ωB97M-V/SMD//B3LYP-D4 run on HF2⁻ attack on a Zr(OH)3-OZr(OH)3 cluster representing ZrO2 with Zr–O bond rupture in aqueous medium, 3 extra explicit H2O, [etchant] = 1 M, incoming ligand coordinates to the metal first (remark: this method missed its lab check; the metal has fewer neighbors than in many solids, so may react far more easily than its film; the metal may hold too few waters; ωB97M-V's barriers on metals are below measured ones; forms with a further bridge, which can be much lower, were left out) finished: Gibbs energy barrier at 25 °C (largest rise from the reactants or any minimum reached first) = 51.5 kJ/mol, log10 of the Eyring rate per bond in s⁻¹ (25 °C, 1 mol/L of etchant) = 3.8
ωB97M-V/C-PCM//B3LYP-D4 run on the aqueous oxidation of the Ge-Ge bond of GeHF2-GeH3 (a cluster model of germanium) by peracetic acid, 3 further explicit waters, etchant at 1 mol/L, an alternative to the lowest path found, one-step oxidation (remark: this method missed its lab check; probably too high, as this functional overestimates saddles with a long O-O bond; ωB97M-V's barriers for Ge and SiGe are far above those from measured etch rates) finished: Gibbs energy barrier at 25 °C (largest rise from the reactants or any minimum reached first) = 129.7 kJ/mol
ωB97M-V/C-PCM//B3LYP-D4 run on OH⁻ pathway for Si–O cleavage of the SiO_xN_y model cluster Si(NHSiH3)(OSiH3)(OH)-OSiH3 in water, 3 additional explicit water molecules, 1 M etchant, associative mechanism (remark: this method missed its lab check) finished: Gibbs energy barrier at 25 °C (largest rise from the reactants or any minimum reached first) = 43.7 kJ/mol, log10 of the Eyring rate per bond in s⁻¹ (25 °C, 1 mol/L of etchant) = 5.1
ωB97M-V/C-PCM//B3LYP-D4 run on aqueous cleavage of the Si-Si bond of SiF-Si across the dimer of a nine-atom cage cut from Si(100) and capped with H (a cluster model of silicon) by F⁻, 3 additional explicit water molecules, 1 M etchant, associative pathway, not the lowest path found (remark: this method missed its lab check; rough, as a constrained structure stands in for a saddle) finished: Gibbs energy barrier at 25 °C (largest rise from the reactants or any minimum reached first) = 40.5 kJ/mol
ωB97M-V/SMD//B3LYP-D4 run on aqueous acid attack by H3O⁺ on cluster-modeled HfO2 (Hf(OH)3-OHf(OH)3) with hydrolytic Hf-O bond rupture, 3 extra explicit H2O, [etchant] = 1 M, hydrolysis pathway (remark: this method missed its lab check; the metal has fewer neighbors than in many solids, so may react far more easily than its film; the metal may hold too few waters; ωB97M-V's barriers on metals are below measured ones; forms with a further bridge, which can be much lower, were left out) finished: Gibbs energy barrier at 25 °C (largest rise from the reactants or any minimum reached first) = 69.6 kJ/mol, log10 of the Eyring rate per bond in s⁻¹ (25 °C, 1 mol/L of etchant) = 0.6
r²SCAN-D4/SMD//B3LYP-D4 run on the aqueous oxidation of the Ge-H bond of GeH(GeH3)(OH)-H (a cluster model of germanium) by HO2⁻, 3 further explicit waters, etchant at 1 mol/L, multistep oxidation (remark: this method missed its lab check; ωB97M-V's barriers for Ge and SiGe are far above those from measured etch rates) finished: Gibbs energy barrier at 25 °C (largest rise from the reactants or any minimum reached first) = 67.9 kJ/mol, log10 of the Eyring rate per bond in s⁻¹ (25 °C, 1 mol/L of etchant) = 0.9
DLPNO-CCSD(T)/CBS//B3LYP-D4 plus ωB97M-V/SMD solvation run on HF-induced Si–Si bond scission in the silicon model cluster SiH2(SiH3)–SiH3 in the aqueous phase, 1 M etchant, +3 explicit H2O, direct reaction, no adduct formed (remark: this method missed its lab check) finished: Gibbs energy barrier at 25 °C (largest rise from the reactants or any minimum reached first) = 117.9 kJ/mol, log10 of the Eyring rate per bond in s⁻¹ (25 °C, 1 mol/L of etchant) = -7.9
ωB97M-V/SMD//B3LYP-D4 run on reaction of the F⁻ anion with Si(OH)3–OSiH3 (model compound for SiO2) that cleaves the Si–O linkage in water, 6 additional explicit water molecules, 1 M etchant, associative mechanism (remark: this method missed its lab check) finished: Gibbs energy barrier at 25 °C (largest rise from the reactants or any minimum reached first) = 56.9 kJ/mol, log10 of the Eyring rate per bond in s⁻¹ (25 °C, 1 mol/L of etchant) = 2.8, log10 of the second-order Eyring rate constant per bond in L mol⁻¹ s⁻¹ (25 °C, dilute limit) = 2.8